DFT results

| compound | space group | case | method | remark | CBM effective mass [m_e] |
|---|---|---|---|---|---|
| K2Na2O4Pb | C2/m | - | r²SCAN | - | 0.39 |
| BiS6Sb3 | Pm | - | rVV10 | - | 0.21 |
| caesium silver bismuth bromide double perovskite | - | under 4 GPa | TASK | - | 0.30 |
| CsO4Rb2Re | I-4 | - | r²SCAN | doubtful | 2.41 |
| Cs2SnS2O8 | R-3m | - | TASK | - | 1.34 |
| FrI2K | R-3m | - | r²SCAN | - | 0.34 |
| NaInO2 | R-3m | - | LDA | - | 0.28 |
| CdPbSTe | P3m1 | - | PBEsol+D3(BJ) | - | 0.36 |
| I3KRb2 | P-3m1 | - | HLE16 | - | 0.45 |
| CaLaLiS3 | C2/m | - | GAM | - | 1.01 |
| BaFS2Y | P4/mmm | - | rMGGAC | - | 0.40 |
| dibarium germanate | Ama2 | - | mBEEF | - | 0.44 |
| Pt2S5SeZr | P3m1 | - | HSE06+D3(BJ) | - | 0.46 |
| AgCsH3 | I4/mmm | - | r²SCAN | - | 1.01 |
| I6MnPb2 | P-31m | - | r2SCAN+rVV10 | doubtful | 0.47 |
| CdCl6K2Sn | R-3 | - | r²SCAN | - | 0.46 |
| Na3IF2 | P-3m1 | - | r2SCAN+rVV10 | - | 0.48 |
| GaN3ScY | P3m1 | - | GLLB-SC | - | 0.42 |
| Al2InN4Sc | R-3m | - | SOGGA | - | 0.47 |
| Ge3In4O14Si | R-3m | - | GGA-PBEsol | - | 0.21 |
| CdHg2Te3 | Cmc21 | - | HSE06 | - | 0.04 |
| F4La2S2Sr | I4/mmm | - | AM05 | - | 0.54 |
| Lu2O6TiZn | R-3 | - | HSE06 | doubtful | 1.75 |
| KLu2O6Ta | C2/m | - | r²SCAN | - | 1.38 |